- triclinic CaGe$_{2}$O$_{5}$ (P$\bar{1}$, No. 2): GW (G0W0@r²SCAN) median energy of the optical transitions 12.37 eV
- AuAg2Sn (P4/mmm), Cd substituting for Sn, 1 in 8: PBEsol substitution energy -0.21 eV
- monoclinic Ba$_{6}$PdAg$_{5}$ (C2/m, No. 12), neutral Pd on the Ag site (next to 8 Ba), 36-atom cell, from the pure elements: r2SCAN formation energy -0.67 eV
- hexagonal BaPdTe (P6$_{3}$/mmc, No. 194), Y at the Ba position, 1 in 8: r²SCAN+D3(BJ) computed gap between filled and empty levels 0.000 eV
- monoclinic Cu$_{2}$SnTe$_{3}$ (Cm, No. 8), Cd at the Cu position, 1 in 10: PBEsol substitution energy -0.09 eV
- Pd3Ag2Sn (Cmmm): PBEsol bulk modulus 152 GPa
- tetragonal CaRuRhAs$_{2}$ (I$\bar{4}$m2, No. 119), (100) surface, 8.2 Å film: r2SCAN surface energy 1.27 J/m²
- trigonal PbMn$_{2}$Cl$_{6}$ (P$\bar{3}$1m, No. 162), (11$\bar{2}$0) surface, 9.7 Å film: r2SCAN (remark: doubtful: the result may have an error that comes from the set-up or the analysis) largest spin moment on one atom 4.562 μB